Formula  Symmetry  Case  Method  Remark  A_iso(¹¹⁵In) [MHz]  Anisotropic ¹¹⁵In hyperfine interaction constant b (A∥ = a + 2b) [MHz]
bixbyite In2O3  Ia-3  Cu on In's site, charge +1, spin 3/2, on the In site with 6 O at a mean 2.18 Å, about C1 symmetry, nucleus: In with 6 O at 2.11 to 2.26 Å, 3.97 Å from the atom with the most spin  DD-PBE0 on HSE06 geometries  the ground state is unsure; the isotropic part lacks core polarization  -51.8  -1.11
IGZO (InGaZnO4)  P2/m  vacancy-nitrogen pair (v(O)–N(O)), Ga and Zn ordered in rows, charge 0, spin 1/2, on the O site with 2 Ga and 2 Zn at a mean 1.99 Å and the O site with 2 Ga and 2 Zn at a mean 2.03 Å, about C1 symmetry, nucleus: In with 6 O at 2.14 to 2.22 Å, 3.6 Å from the atom with the most spin  r²SCAN on HSE06 geometries  this charge is never the stable one; the isotropic part lacks core polarization  79.7  1.76